Calculated properties

Crystal & Space group & System & Theory & Remark & Shortest Ga-As bond length at the Ga core [Å] & max. Ga-As bond length, Ga core [Å] & d_Ga-Ga (Ga core) [Å] \\
\hline
gallium arsenide GaAs & #216 & Shockley partial with its Burgers vector at 90° to the dislocation line, Burgers vector 1/6⟨112⟩, line along ⟨110⟩, glide plane (111), core structure: glide set, with the double-period reconstruction, dipole array with cores 20 Å apart & r²SCAN & not checked against measurements & 2.40 & 2.60 & 2.47 \\